CuCdMg [P4/nmm] by hybrid DFT (HSE06) → calculated band gap 0.0 eV
Cd3SbBr2Cl [Pm] by hybrid DFT (HSE06) → calculated band gap 1.3 eV
CdLi2SiSe3Te [Cm] by hybrid DFT (HSE06) → calculated smallest direct gap 2.493 eV
PbCdSe2 [R3m] by rVV10 (remark: without LO-TO splitting) → highest zone-center phonon 186 cm⁻¹
AlRh [I41/amd], on the lattice of AlCu by SG4 → resistivity times mean free path, ρλ (in the basal plane) 8.973 10⁻¹⁶ Ω m²
SnZrBa2O6 [Fm-3m] by hybrid DFT (HSE06) → formation energy -2.9 eV per atom
KCs2OI [P4/mmm] by DFT (r2SCAN) (remark: doubtful) → hole mass (harmonic mean over directions) 1.008 m_e
V3Zn [P4/mmm], on the lattice of V3Al by BEEF-vdW → calculated band gap 0.0 eV